First-principles data

r2SCAN run on NiSiP2 (I-42d, no. 122) finished: density = 3.67 g/cm³, energy above competing phases = 92 meV/atom, cohesive energy = 4.30 eV/atom, states at Fermi level = 0.41 per eV per atom
rev-vdW-DF2 run on BiLiTe2 (P-3m1, no. 164) finished: energy above competing phases = 8 meV/atom
derived from a calculation of effective masses (r²SCAN on HSE06+D3's structure, without spin-orbit coupling) run on SnS (Pnma, no. 62) finished: hole mass in the lightest direction within the layers in r2SCAN = 0.17 mₑ, ratio of the heaviest to the lightest hole mass within the layers in r2SCAN = 1.4
r2SCAN run on ScTaO4 (Cmmm) finished: magnetic moment = 0.00 μB/atom